At the transition-state theory with Eckart tunneling on r²SCAN-D4//ωB97X-D3(BJ) level, the gas-phase protolysis Rh(EtCp)(cod) + N2H4 → Rh(NH2NH)(cod) + EtCpH (EtCpH: 1-ethylcyclopentadiene, cod: 1,5-cyclooctadiene) (remark: the same calculation in ωB97M-V missed its lab check on rates) shows a log10 of the rate constant in cm³ molecule⁻¹ s⁻¹ (100 °C, high-pressure limit) of -28.2, a log10 of the rate constant in cm³ molecule⁻¹ s⁻¹ (200 °C, high-pressure limit) of -25.3, a log10 of the rate constant in cm³ molecule⁻¹ s⁻¹ (300 °C, high-pressure limit) of -23.4 and a log10 of the rate constant in cm³ molecule⁻¹ s⁻¹ (400 °C, high-pressure limit) of -22.1.
At the HSE level, an aluminum substitutional on magnesium paired with a vacancy on the magnesium sublattice in B1 MgO (charge 0, spin 1/2, about Cs symmetry, nucleus: Mg with 6 O at 2.04 to 2.14 Å, 2.14 Å from the atom with the most spin, mean of 2 alike) (remark: HSE06, which gave the structure, may spread the hole too far; its structure isn't quite that of the measured centre; the isotropic part lacks core polarization) shows an isotropic ²⁵Mg hyperfine coupling a of 2.03 MHz and an axial ²⁵Mg hyperfine coupling b (A∥ = a + 2b) of -0.23 MHz.
According to PBEsol ΔSCF on HSE06 geometries, an N atom (bonded to 2 Si at 1.61 Å with an angle of 122°; 3.3 Å from the defect's centre; 6.4 Å into the amorphous Si3N4 from the other interface) at interstitial Si (charge -2; 5.8 Å into the amorphous Si3N4 from the interface) in a stack of SiO2 with an underlying Si3N4 layer (remark: atoms' shifts narrowly missed their lab check; one small model of the interface; includes a wider rearrangement of the stack; a bond of the stack has broken) has a core-level N 1s binding-energy shift (relative to the same atom without the defect) of -3.08 eV, an initial-state part of the N 1s shift (relative to the same atom without the defect) of -2.57 eV and a final-state (screening) part of the N 1s shift (relative to the same atom without the defect) of -0.51 eV.
According to TASK, a vacancy on an O site near the interface of nitrided SiO2 with Si(001) (0.9 Å into Si from interface 1, 2-fold Si-coordinated site) (remark: one site in one model; shallow levels aren't counted) has a stable charge across the gap of Si of 0.00 e.
At the RPBE//r²SCAN+rVV10 level, the ligand transfer F* + SiCl4 → Cl* + SiFCl3, which hands Cl to a top Ga atom (originally bonded to 3 N and 3 F) on GaN(0001), with three F for every four top Ga atoms (1.40 nm² cell) (remark: not checked against measurements; the polar slab has an unscreened field) shows an adsorption energy before reaction (negative if bound) of 0.75 eV and a reaction energy (from the separated reactants to the separated products, in the surface's lowest form found) of -0.77 eV.
According to HSE, a mercury substitutional on titanium in rutile TiO2 (overall spin moment 1 μB when the defect charge is -1, 0 μB when it is -2) (remark: one charge is never the lowest (negative U); depends on the cell's size; such values missed their lab check) has an emission width at 0 K (electron capture at charge -1) of 0.49 eV.
At the LAK on r²SCAN geometries level, a Ga atom (bonded to 5 O; 2.58 Å from the defect) at interstitial H (charge +1; as a hydroxyl; nearest metals Ga at 2.6 Å, Ga at 2.6 Å, In at 2.7 Å, Zn at 2.8 Å and Ga at 2.8 Å) in amorphous In-Ga-Zn-O (In:Ga:Zn = 2:3:1) (remark: such values missed their lab check; a learned potential made the glass; includes a lasting rearrangement of the glass; the sign means little, as η is near 1) shows a quadrupole coupling C_Q of ⁷¹Ga of -22.7 MHz.
According to HSE06 ΔSCF on r²SCAN+rVV10 geometries, a C atom (in C5H7O2; bonded to O and 2 C; one of 2 alike) of reacted acetylacetone (enol) (split into C5H7O2 (on Zn) and H (on O)) on wurtzite ZnO(10-10) hydroxylated to 3.0 terminal and 3.0 bridging OH plus 3.0 adsorbed H2O per nm² (adsorbate coverage of 0.75 per nm²) (remark: other products may be lower; less sure, as electrons probably drifted into a level that the hole pulls down) has a core-level C 1s binding energy (from the vacuum level of the adsorbate-free surface, calibrated to one measured line) of 291.91 eV.